First-principles data

Zr2Nb2C3 [R-3m], (11-20) surface, 6.4 Å film | MACE-MPA-0 (machine-learned potential) | specific surface energy: 2.43 J m⁻²
Ga3Bi [P63/mmc, #194], (0001) slab, 4.6 Å thick film | r2SCAN-L (remark: doubtful: it includes the strain energy of another functional's geometry) | specific surface energy: 0.26 J m⁻²
MgZn4S4Te [R3m, #160] | PBEsol+D3(BJ) | reciprocal of the direction-averaged inverse hole effective mass: 0.290 mₑ
MnNiF6 [R-3, #148] | DFT (r2SCAN) | average volume per atom: 11.4 A^3/atom
Pb4Sn4Te5Se3 [Cm] | vdW-DF-C09 (remark: doubtful: it includes the strain energy of another functional's geometry) | ΔH_mix relative to PbSnSe2 (P21/m) and PbSnTe2 (P21/m): 44.02 meV per atom
Au2Pd3Sn2 [C2/m], (001) surface, 13.0 Å film | SOGGA (remark: doubtful: it includes the strain energy of another functional's geometry) | specific surface energy: 1.10 J m⁻²
Ca2Ag5Zn5 [Pmmm, #47], neutral calcium-on-silver antisite (next to 5 Ag, 3 Ca and 4 Zn), 24-site supercell | DFT (r2SCAN) | DOS near E_F (about ±0.4 eV): 0.406 states/eV per atom
Mg2Ir5AlB2 [P4/mbm, #127], neutral carbon in an interstitial position, 40-site supercell | hybrid DFT (HSE06) | DOS near E_F (about ±0.4 eV): 0.169 states/eV per atom
Ir3Co4 [P-1, #2], (010) slab, 10.4 Å thick film | hybrid DFT (HSE06) | DOS near E_F (about ±0.2 eV): 0.358 states/eV per atom
Sc3Ir2Zn [P4/mmm], (101) surface, 9.1 Å film | hybrid DFT (HSE06) | calculated bandgap energy: 0.00 eV
Cs3Rb2AuBi2 [R-3m, #166], (10-10) slab, 5.5 Å thick film | DFT (r2SCAN) | specific surface energy: 0.24 J m⁻²
Sb4SeTe5 [Imm2], (100) surface, 4.3 Å film | hybrid DFT (HSE06) | calculated bandgap energy: 0.00 eV
Zr3Ag [Pm-3n, #223], cadmium-on-silver substitution, site fraction 1/8 | hybrid DFT (HSE06) | substitution energy: -0.34 eV
La2AuGe, (110)-oriented slab, thickness t ≈ 10 Å (ordered-cell indices), Lu substitution at the outermost La sites | hybrid DFT (HSE06) | calculated bandgap energy: 0.00 eV
rhombohedral BiAlO3 [R3c, #161], selenium-on-aluminum substitution, site fraction 1/8 | DFT (r2SCAN) | cell length a: 5.425 angstrom | lattice parameter c: 13.62 angstrom | mean dopant-site bond length (CN = 6): 2.055 angstrom | change in cell volume per atom: 4.408 %
MgPd5Ga2 [I4/mmm, #139], neutral palladium monovacancy (next to 4 Ga, 2 Mg and 6 Pd), 32-atom supercell, elemental reference states | optB88-vdW (remark: doubtful: it includes the strain energy of another functional's geometry) | energy of formation: 1.30 eV